Computed values

Task: estimate the hybrid DFT (HSE06) result for Pd₂Si₃TiZr₂ (Cmc2₁, no. 36).
Answer: volume 16.1 Å³ per atom